Simulation summary

When the reaction O-H* + HfCl4 → O-HfCl3* + HCl at a full inhibitor layer of 1,2,4-triazole (bound by triazole + OH* → C2H2N3* + H2O; 3.4 per nm²) on a-SiO$_{2}$ (4.1 OH/nm²) (1.45 nm² cell) is calculated with r²SCAN+rVV10 (remark: one patch of a glass that a learned potential made; the slab has a lower form), the Bader charge of the reacting O atom at the transition state is -1.51 e, the Bader charge of the reacting H atom at the transition state is 0.46 e, the Bader charge of the reacting Hf atom at the transition state is 2.50 e and the Bader charge of the reacting Cl atom at the transition state is -0.49 e.

When an isolated neutral V–In atom pair (lowest electronic state found, head-on collision, by centre-of-mass energy) is calculated with scalar-relativistic PBE0 (remark: not checked against measurements), the distance of closest approach (at 1000 eV) is 0.606 Å and the distance of closest approach (at 3000 eV) is 0.4223 Å.

We ran binary-encounter-Bethe (BEB) theory on Hartree-Fock orbitals with an ωB97M-V threshold on gaseous GeBrI3 (name: bromotriiodogermane) (remark: not checked against measurements) and found that its peak total electron-impact ionization cross section is 21.7 Å² and its electron energy at the peak of the ionization cross section is 56 eV.

We ran CCSD(T)//ωB97X-D3(BJ) on the gas-phase proton-transfer reaction GaF$_{3}$ + HCl → GaClF$_{2}$ + HF (remark: the same calculation in ωB97M-V missed its lab check on activation energies; its basis overbinds saddles with such heavy atoms, so the barrier is probably too low) and found that its activation enthalpy at 298 K (from separated reactants, singlet path) is -30.5 kJ/mol.

When the gas-phase abstraction Ru(C2H5)Cp(CO)2 + CH3 → Ru(C2H4)Cp(CO)2 + CH4 is calculated with PW6B95-D3(BJ)//ωB97X-D3(BJ) (remark: the same calculation in ωB97M-V missed its lab check on transition metals' reaction enthalpies), the reaction enthalpy at 298 K is -67.4 kJ/mol.

We ran HSE06 ΔSCF on r²SCAN+rVV10 geometries on a C atom (in C3H8N; bonded to 3 H and N) of the adsorbed product of the step Si-H* + Hf(NEtMe)4 → Si-NEtMe* + HfH(NEtMe)3 on hydrogen-passivated Si(100)-2×1 surface with a single H on every dimer atom (coverage 0.85 per nm²) (remark: not checked against measurements; the product may have lower forms) and found that its core-level C 1s binding-energy shift (relative to C bonded to 3 H and N in gaseous Hf(NEtMe)4) is -0.56 eV.

When a suspended 0.45 nm diameter [0001]-oriented nanowire of Co (space group P6$_{3}$/mmc, hexagonal) (6 atoms per repeat, 300 K, current along the wire) is calculated with PBEsol (remark: not checked against measurements), the ballistic conductance is 4.74 G₀, the ballistic conductance per cross-sectional area is 2.35 ×10¹⁵ S/m², the ratio to the bulk's ballistic conductance per area is 1.69, the ratio to the bulk's conductivity (at the same constant relaxation time) is 1.80 and the share of the ballistic conductance in the majority spin channel is 32 %.

We ran LAK on Si-for-Hf substitution in a monoclinic HfO$_{2}$(001) stack with Ti$_{3}$AlC(001) electrodes on both sides (2.9 Å from the electrode's outer plane at interface 1, at a site bonded to 6 O, 7.5×10¹³ per cm²) (remark: one site in one model; far spins add noise; not checked against measurements) and found that its formation energy at the electrode's Fermi level (against Si and hcp Hf) is 2.86 eV.